First-principles data

MnFeHfSi<sub>2</sub> (space group I-4m2, no. 119), (100) facet, 3.7 Å thick film; r2SCAN (remark: doubtful); workfunction: 4.54 eV
YScCu (space group I4mm, no. 107), (110) facet, 7.0 Å thick film; r2SCAN; workfunction: 3.02 eV
Ag<sub>4</sub>Cu (space group Cmcm, no. 63), (001) facet, 4.0 Å thick film; SOGGA; workfunction: 4.47 eV
Sc<sub>3</sub>AgIn<sub>2</sub> (space group P4/mmm, no. 123), (110) facet, 7.1 Å thick film; PBEsol; workfunction: 3.88 eV
Pd<sub>3</sub>CuIn<sub>2</sub> (space group P4/mmm, no. 123), (110) facet, 6.9 Å thick film; HSE12s; workfunction: 4.60 eV
RhBi<sub>4</sub> (space group P4/nbm, no. 125), (110) facet, 13.3 Å thick film; r2SCAN+SOC; workfunction: 3.91 eV
Ni<sub>8</sub>P (space group I4/mmm, no. 139), (100) facet, 10.9 Å thick film; HSE06 (remark: doubtful); workfunction: 4.07 eV
SrMnZrN<sub>3</sub> (space group P2<sub>1</sub>/m, no. 11), (001) facet, 14.6 Å thick film; PBEsol; workfunction: 2.81 eV
Y<sub>4</sub>HfN<sub>5</sub> (space group I4/m, no. 87), (110) facet, 10.7 Å thick film; r2SCAN; workfunction: 1.83 eV
Pd<sub>5</sub>Ni (space group R32, no. 155), (10-10) facet, 5.4 Å thick film; vdW-DF2; workfunction: 5.05 eV
ordered LaP<sub>0.2</sub>As<sub>0.8</sub> (space group Immm, no. 71), (010) facet, 6.1 Å thick film; PBEsol; workfunction: 3.62 eV
Sc<sub>6</sub>MnGa<sub>5</sub> (space group Immm, no. 71), (001) facet, 6.9 Å thick film; r2SCAN; workfunction: 4.07 eV
MnGeTe<sub>3</sub> (space group R-3, no. 148), two-dimensional structure, 1L; HSE12 (remark: doubtful: this k-mesh is coarse for a metal); workfunction: 5.47 eV
Mg<sub>2</sub>Sc<sub>2</sub>Cu (space group I4/mmm, no. 139), (110) facet, 4.6 Å thick film; HSE06; workfunction: 3.31 eV
Y3Ru2Au (space group P4/mmm), (110) surface, 12.0 Å film; rev-vdW-DF2; workfunction: 3.85 eV
TaNi<sub>7</sub>As<sub>2</sub> (space group I4/mmm, no. 139), (100) facet, 5.5 Å thick film; r2SCAN; workfunction: 4.58 eV
SrRhGa (space group P4/nmm, no. 129), (101) facet, 3.7 Å thick film; r2SCAN; workfunction: 3.17 eV
LaRh<sub>2</sub> (space group P6<sub>3</sub>/mmc, no. 194), (10-10) facet, 13.9 Å thick film; r2SCAN; workfunction: 2.67 eV
Hf<sub>3</sub>C<sub>2</sub>N (space group P-3m1, no. 164), (10-10) facet, 8.4 Å thick film; PBEsol; workfunction: 4.36 eV
AlPSiS, neutral point defect S<sub>P</sub> in a sheet, supercell size: 48 atoms; WC (remark: doubtful: the cell's symmetry or starting geometry may have kept it from a lower structure); workfunction: 4.21 eV
Sr<sub>8</sub>RhAu<sub>2</sub> (space group C2/m, no. 12), (010) facet, 9.6 Å thick film; rev-vdW-DF2; workfunction: 2.67 eV
Ir<sub>3</sub>Rh (space group I4/mmm, no. 139), (100) facet, 5.7 Å thick film; r2SCAN+rVV10; workfunction: 5.42 eV
La<sub>2</sub>RhAs<sub>2</sub> (space group P6<sub>3</sub>/mmc, no. 194), (11-20) facet, 6.4 Å thick film; EV93; workfunction: 3.06 eV
BaLaTe<sub>2</sub> (space group R-3m, no. 166), (11-20) facet, 11.6 Å thick film; r2SCAN; workfunction: 2.31 eV
CoNiSi2 (space group Pmc21), (010) surface, 17.3 Å film; r2SCAN+rVV10; workfunction: 4.21 eV
ThCr2Si2-type ErFe₂Ge₂ (100), 5.9 Å film; PBEsol (remark: doubtful); workfunction: 3.95 eV
MgCu<sub>2</sub>Zn<sub>4</sub> (space group R-3m, no. 166), (10-11) facet, 10.8 Å thick film; r2SCAN+rVV10 (remark: doubtful: the cells may differ in a second way, such as a distortion that only some of them made, so their differences needn't come from the stated change); workfunction: 4.31 eV
Pd2Au2Cu (space group C2/m), (110) surface, 3.5 Å film; r2SCAN; workfunction: 4.41 eV
CoPSe (space group P213), (001) surface, 5.5 Å film; r2SCAN; workfunction: 4.86 eV
CrIr<sub>5</sub> (space group Cmmm, no. 65), (010) facet, 11.4 Å thick film; PBEsol; workfunction: 5.37 eV
PtAu<sub>5</sub>Ag<sub>4</sub> (space group P4/mmm, no. 123), (110) facet, 8.1 Å thick film; HSE06; workfunction: 4.63 eV
VGa<sub>3</sub> (space group I4/mmm, no. 139), (100) facet, 3.7 Å thick film; r2SCAN; workfunction: 4.61 eV